{"compound": "Mg4Sc5Rh", "space_group": "No. 123", "system": "(101) facet, film thickness 9.6 Å", "method": "PBEsol", "theoretical electronic band gap [eV]": 0.0}
{"compound": "Fe5Co3", "space_group": "I4/mmm", "method": "PBEsol", "formation energy per atom [eV atom⁻¹]": 0.0}
{"compound": "CdSnGe2O7", "space_group": "No. 74", "system": "substitutional Cu impurity at the Cd site (CuCd), sublattice concentration 1/4", "method": "r2SCAN", "net μ_spin per cell [μ_B]": 1, "largest local spin magnetic moment μ_spin [μ_B]": 0.690}
{"compound": "AgAuS2", "space_group": "No. 12", "method": "HSE06", "theoretical largest energy gap near the Fermi level [eV]": 0.593, "theoretical energy separation between the highest filled and lowest empty states [eV]": 0.593}
{"compound": "Sc3RuCo2Sn3", "space_group": "P-62m", "system": "(10-10) surface, 12.8 Å film", "method": "PET-OMat-S (machine-learned potential)", "γ_surf [J m⁻²]": 1.3}
{"compound": "CoPtNi3Al5", "space_group": "P4mm", "system": "neutral Co-on-Al antisite (site 5 of 5), 40-atom cell, from the pure elements", "method": "r2SCAN", "formation enthalpy [eV]": 1.4}
{"compound": "InGaSSe", "system": "substitutional Mg impurity at the Ga site (MgGa) in a sheet, sublattice concentration 1/9", "method": "HSE06", "remark": "doubtful", "ionisation energy [eV]": 6.3}
{"compound": "iron sesquioxide (Fe2O3)", "space_group": "No. 167", "system": "substitutional P impurity at the O site (PO), sublattice concentration 1/24", "method": "HSE06", "remark": "doubtful: the cells may be in different spin or electronic states, so their differences needn't come from the stated change", "net μ_spin per cell [μ_B]": 57}